r²SCAN+rVV10 predicts that BaCr$_2$Te$_4$ (P$\bar{1}$, #2) has a formation energy from the elements of -0.89 eV/atom.
r2SCAN meta-GGA predicts that NbMoSn$_2$ (R$\bar{3}$m, #166) has a formation energy from the elements of -0.01 eV/atom.